Calculated properties

crystal  system  method  remark  formation energy at the metal gate Fermi level, chemical potentials from F2 and N2 molecules [eV]
F_N in a stack of (010)-oriented m-HfO2 between (001)-oriented TiN electrodes with an O excess of 3.7 nm⁻²  electrode termination layer at interface 1, number of Ti neighbours = 5, sheet density 9.4×10¹³/cm²  DFT-HSE06  one site in one model; not checked against measurements  -1.98